DFT results

1. neptunium monotelluride (Fm-3m, cubic), Br on the Te site (Br(Te)), 1 in every 16 substituted: DFT (r2SCAN) (remark: doubtful: it includes the strain energy of another functional's geometry) substitution energy -0.36 eV
2. MoW5Fe2S8 (P1): DFT (r2SCAN) density 8.425 g/cm³, mean distance to the nearest neighbour 2.410 Å, lattice constant a 6.490 Å, lattice constant b 6.515 Å, lattice constant c 6.543 Å, mean distance from Mo to its 9 nearest neighbours 2.592 Å